DFT results

tetragonal Cu₆Ba₂As₅ in I4/mmm; r2SCAN meta-GGA; absorption of a small sphere in water (400 to 700 nm): 22 μm²/μm³; absorption of a small sphere in water (700 to 1350 nm): 12 μm²/μm³